LuScNb2Si2 (P21/m); DFT-r2SCAN (remark: doubtful: the cells may differ in a second way, such as a distortion that only some of them made, so their differences needn't come from the stated change); energy relative to the ordered P4mm structure: -4.463 meV atom⁻¹
WV₂ZrN₂ (P2₁/m); r2SCAN+SOC (remark: doubtful: it includes the strain energy of another functional's geometry); energy relative to the ordered P4mm structure: -92.76 meV atom⁻¹
AuPtTaMg (P4/mmm); DFT-PBEsol (remark: doubtful); energy relative to the ordered P4mm structure: 20.48 meV atom⁻¹
K₂Mg₂SbBi (P2₁/m); MACE-MPA-0 (machine-learned potential); energy relative to the ordered P4mm structure: 1.648 meV atom⁻¹
CuAgCo₂ (Cm); DFT-HSE06 (remark: doubtful: it includes the strain energy of another functional's geometry); energy relative to the ordered P4mm structure: -30.85 meV atom⁻¹
AlYSc₂N₄ (Cm); r2SCAN+rVV10 (remark: doubtful: it includes the strain energy of another functional's geometry); energy relative to the ordered P4mm structure: -42.10 meV atom⁻¹
GaAlRe₂Si₂ (P2₁/m); DFT-HSE06; energy relative to the ordered P4mm structure: 3.469 meV atom⁻¹
Ag₂Tl₂SeS (Ima2); DFT-PBEsol; energy relative to the ordered P4mm structure: 0.170 meV atom⁻¹
Ca₂Cs₂PAs (P2₁/m); DFT-r2SCAN; energy relative to the ordered P4mm structure: -0.526 meV atom⁻¹